DFT results

formula & case & functional & remark & min E_seg vs. substitutional solute in bulk RuAl (E_seg < 0: segregation favored) [eV] \\
\hline
Ti substituting for Al at the Σ9 (221)[1-10] symmetric tilt grain boundary in CsCl-type RuAl & one solute atom per 0.80 nm² & DFT-PBEsol & not checked against measurements & 0.06 \\
Si substituting for Ru at the coincidence interface of RuAl(110) with Si-terminated 3C-SiC(111) & one solute atom per 1.64 nm², matched at 13:20 surface cells, rotated by 16.1°, SiC strained by 0.8% and -1.3% & DFT-PBEsol & not checked against measurements; an idealized interface, with no sites tried inside the SiC & -0.67 \\